Simulation summary

When an In atom (neighbours O at 2.10, 2.14, 2.15, 2.20, 2.24 and 2.42 Å; nearest metal In at 3.15 Å; 2.69 Å from the defect) at interstitial H (charge +1; as a hydroxyl; nearest metals In at 2.6 Å, In at 2.7 Å, Zn at 3.0 Å, Zn at 3.6 Å and Zn at 3.8 Å) in reduced-density amorphous InGaZnO4 (ρ = 4.75 g cm⁻³) is calculated with r2SCAN ΔSCF (remark: not checked against measurements; a learned potential made the glass; without the cell's charged background, about 0.2 eV higher per unit of positive charge), the core-level In 3d binding-energy shift (relative to its element's mean in the defect-free film) is 0.34 eV.